DFT results

With PBEsol on r2SCAN+rVV10 geometries, we obtain for a rutile TiO2 supercell (8 formula units) with 1 Sb substituting for Ti and 1 N for O (stress-free Imm2 phase, lowest-energy configuration sampled, parent rutile axes ordered a ≤ b) (remark: not checked against measurements) an average Born effective charge of N along the a axis of -2.56 e, a site-averaged b-axis Born effective charge of nitrogen of -2.56 e, a site-averaged BEC of N along c of -5.09 e, an average Born effective charge of O along the a axis of -2.94 e, a site-averaged b-axis Born effective charge of oxygen of -2.94 e and a site-averaged BEC of O along c of -3.51 e.
With PBEsol on r2SCAN+rVV10 geometries, we obtain for perovskite-type SrTiO3 in which niobium replaces 1 of the titanium atoms and nitrogen replaces 1 of the oxygen atoms in 4 formula units (lowest-energy configuration found, zero stress, space group P4, pseudocubic axes with a ≤ b ≤ c) (remark: not checked against measurements) an average Born effective charge of N along the a axis of -2.15 e, a site-averaged b-axis Born effective charge of nitrogen of -2.15 e and a site-averaged BEC of N along c of -5.99 e.